[GFN1-xTB (tight binding)] In₂GaAlP₄ (space group No. 8): volume per atom = 23.9 Å^3/atom
[PBEsol] CaLaBi (space group No. 139), 1/1 superlattice: volume per atom = 32.4 Å^3/atom